Task: estimate the HSE06@PBE result for tetragonal BaO₂ [I4/mmm].
Answer: theoretical widest DOS gap near the Fermi level E_F 3.946 eV and theoretical HOMO-LUMO gap 3.946 eV

Task: estimate the HSE06@PBE result for Sr₂PdO₃ [Immm].
Answer: theoretical E_gap 1.94 eV